Calculated properties

La2NiPt [Amm2] was studied in r2SCAN, harmonic, where its lowest Γ-point optical phonon frequency (r2SCAN, negative if imaginary) equals 73 1/cm, its max. phonon frequency at q = 0 (r2SCAN, without NAC) equals 127 1/cm, its ω_min at cell-doubling q-points (r2SCAN, negative if imaginary) equals 32 1/cm, its max. imag. phonon freq. (r2SCAN, listed as negative, 0 if none) equals 0 1/cm, its r²SCAN maximum phonon frequency ω_max equals 154 1/cm and its r²SCAN mean phonon frequency equals 85 1/cm.
Within r2SCAN+rVV10, a (201)-oriented surface of SrLa3Te4 [Cmmm] is found to have a γ_surf of 0.55 J m⁻².